Calculated properties

Task: estimate the GGA-PBEsol result for Fe$_2$Al$_3$Si [Fd$\bar{3}$m].
Answer: formation energy -0.46 eV/atom

Task: estimate the PET-MAD-S 1.6 (machine-learned potential) result for Cu$_2$CdSiS$_4$ [I$\bar{4}$2m].
Answer: elastic constant C44 37.36 GPa, Poisson's ratio (Hill average) 0.341, longitudinal speed of sound in a polycrystal 5.083 km/s, transverse speed of sound in a polycrystal 2.498 km/s and elastic Debye temperature 312.5 K

Q: What does r²SCAN give for HfZr2 [Cmcm]?
A: The formation energy is 0.00 eV/atom.

Q: What does r²SCAN give for V$_3$W$_2$Mo$_3$ [Immm]?
A: The lattice constant a is 3.093 Å, the lattice constant b is 4.385 Å, the lattice constant c is 17.39 Å, the density is 11.38 g/cm³, the mean distance to the nearest neighbour is 2.648 Å and the shortest distance between two atoms is 2.630 Å.

Task: estimate the r²SCAN result for a neutral N vacancy (site 1 of 3) in Ta$_4$WC$_2$N$_3$ [P3m1] (cell size N$_{atoms}$ = 40).
Answer: density of states within about 0.4 eV of the Fermi level 0.268 states/eV per atom

Q: What does r2SCAN+rVV10+SOC give for a Br dopant on a Te site in ScPd$_5$Te [P4/mmm] (1 in every 4 substituted)?
A: The density of states within about 0.4 eV of the Fermi level is 0.383 states/eV per atom.

Q: What does GGA-PBEsol give for ordered HgS$_{0.25}$Te$_{0.75}$ [P$\bar{4}$m2]?
A: The shear modulus (Hill average) is 13.64 GPa, the Young's modulus (Hill average) is 37.20 GPa, the elastic constant C11 is 70.26 GPa, the elastic constant C12 is 27.38 GPa and the elastic constant C13 is 39.84 GPa.

Q: What does vdW-DF-cx give for TiAl$_2$ [Cmmm]?
A: The density of states within about 0.4 eV of the Fermi level is 0.486 states/eV per atom.

Task: estimate the GGA-PBEsol result for a neutral O interstitial in Nb2PtSi2 [C2/m] (30-atom cell, from the pure elements).
Answer: formation energy -1.68 eV

Task: estimate the r2SCAN+D3(BJ) result for the (11$\bar{2}$0) surface plane of Mg$_2$YPd$_4$Al [R$\bar{3}$m] (9.0 Å thick layer).
Answer: density of states within about 0.2 eV of the Fermi level 0.450 states/eV per atom

Task: estimate the LDA result for the (11$\bar{2}$0) surface plane of MgTi$_3$O$_6$ [R$\bar{3}$] (10.3 Å thick layer) (remark: doubtful: it includes the strain energy of another functional's geometry).
Answer: surface energy 1.60 J/m2

Task: estimate the r²SCAN result for PdCuAl$_2$ [Fm$\bar{3}$m].
Answer: lattice constant a 6.014 Å, density 6.838 g/cm³, mean distance to the nearest neighbour 2.604 Å and shortest distance between two atoms 2.604 Å

Q: What does HSEsol give for CdZnSi2As4 [I-4]?
A: The mean electron effective mass is 0.17 m_e.

Q: What does r2SCAN+D3(BJ)-ATM give for the (101) surface plane of ZrV$_2$Ga$_4$ [I4/mmm] (4.0 Å thick layer)?
A: The surface energy is 1.77 J/m2.

Task: estimate the r²SCAN result for the neutral Cl self-interstitial in Ca$_2$NiTe$_4$O$_{10}$Cl$_2$ [P$\bar{1}$] (cell size N$_{atoms}$ = 38).
Answer: computed gap between filled and empty levels 0.592 eV

Q: What does r²SCAN give for PtNi$_2$ [C2/m]?
A: The volume is 12.3 Å³/atom.

Q: What does r²SCAN give for the (110) surface of Rb2VF2Cl4 [C2/m] (5.6 Å film)?
A: The ionization energy is 6.35 eV.

Q: What does N12 give for the (110) surface plane of IrRhNi$_2$Al$_4$ [P4/mmm] (4.1 Å thick layer)?
A: The work function is 4.59 eV.

Task: estimate the r2SCAN+D3(BJ)-ATM result for the (11$\bar{2}$0) surface plane of MgTiN$_2$ [R$\bar{3}$m] (7.5 Å thick layer).
Answer: electron affinity 3.45 eV

Task: estimate the GGA-PBEsol result for the (11$\bar{2}$0) surface plane of Tl$_2$MnSnCl$_6$ [R$\bar{3}$] (14.8 Å thick layer) (remark: not the ground state; doubtful: the result may have an error that comes from the set-up or the analysis).
Answer: largest spin moment on one atom 4.336 μB

Task: estimate the GGA-PBEsol result for the (101) surface plane of BaCo$_2$B$_2$ [I4/mmm] (13.7 Å thick layer).
Answer: density of states within about 0.2 eV of the Fermi level 0.467 states/eV per atom

Task: estimate the r²SCAN result for La$_2$Co$_3$NiSi$_4$ [P$\bar{4}$m2].
Answer: density of states within about 0.4 eV of the Fermi level 0.604 states/eV per atom, spin polarisation near the Fermi level 16.45 % and largest spin moment on one atom 1.206 μB

Q: What does GGA-PBEsol give for an Y dopant on a Hf site in ordered Hf$_{0.5}$Zr$_{0.5}$As$_{0.5}$P$_{0.5}$ [P$\bar{3}$m1] (1 in every 8 substituted)?
A: The substitution energy is -0.30 eV.

Q: What does GGA-PBEsol give for Cr$_2$NiCN [Cmc2$_1$]?
A: The density of states within about 0.4 eV of the Fermi level is 0.765 states/eV per atom.